First-principles data

compound	symmetry	case	functional	result
magnesium tetraborate (MgB4O7)	#45	-	r²SCAN+rVV10	magnetization M 0.00 μB per atom
CoPt4Zn5	#83	-	r²SCAN	mean atomic volume 13.8 Å3/atom
FeOsO4	P2/c	-	r²SCAN	magnetization M 0.33 μB per atom
LiBa3RuIrO9	#186	-	HSE06	mean atomic volume 13.8 Å3/atom
Ti3Mo2C3N2	P63/mmc	-	r²SCAN	formation energy per atom -1.07 eV per atom
WTc2O6	#136	without spin polarization	r²SCAN+U	density 8.18 g/cc; DOS(EF) 0.517 per eV per atom
CsBiSe2	#15	-	HSE06	computed bandgap energy 2.21 eV
V4N3	Pbam	-	r²SCAN	mean atomic volume 9.5 Å3/atom